Simulation summary

We ran non-SCC DFTB+LJ (tight binding) on BN (Fmm2) (remark: doubtful: it includes the strain energy of another functional's geometry) and found that its relative total energy (P63/mmc phase taken as zero) is 2.43 meV per atom.
We ran GGA-PBEsol on 3R graphite (carbon) (started as R-3m (form 2)) (remark: doubtful: it includes the strain energy of another functional's geometry) and found that its relative total energy (P63/mmc phase taken as zero) is -2.69 meV per atom.